Task: estimate the MS2 result for CaMoS₄ (No. 88).
Answer: hole mass (harmonic mean over directions) 1.084 m_e

Task: estimate the PBEsol result for Zn5CdTe6 (P31m).
Answer: hole mass (harmonic mean over directions) 0.213 m_e, shear modulus (Hill average) 21.51 GPa, Young's modulus (Hill average) 56.18 GPa, highest zone-centre vibration of the computed cell 187.3 cm⁻¹, energy of mixing from ZnTe and CdTe in the P63mc structure 3.536 meV/atom and Poisson's ratio (Hill average) 0.306

Q: What does r2SCAN+D3(BJ)-ATM give for SrZrP₂O₈ (No. 12) (remark: doubtful)?
A: The hole mass (harmonic mean over directions) is 5.465 m_e.

Q: What does mBJ give for CsRbNaIrCl₆ (No. 216)?
A: The hole mass (harmonic mean over directions) is 3.625 m_e.

Q: What does HSE06 give for MgCoMn₃O₈ (No. 186) (remark: not the ground state)?
A: The hole mass (harmonic mean over directions) is 3.495 m_e and the largest spin moment on one atom is 2.746 μB.

Q: What does r2SCAN give for In₂Ga₄AlAsSb₆ (No. 8)?
A: The hole mass (harmonic mean over directions) is 0.210 m_e, the highest zone-centre vibration of the computed cell is 315.2 cm⁻¹ and the energy of mixing from Ga6AlAsSb6 and In6AlAsSb6 in the Imm2 structure is 6.811 meV/atom.

Task: estimate the TASK result for MgCdZn₂O₄ (No. 160).
Answer: hole mass (harmonic mean over directions) 0.979 m_e

Q: What does LDA give for Mg₂GaAsN₄ (No. 31) (remark: doubtful)?
A: The hole mass (harmonic mean over directions) is 1.490 m_e.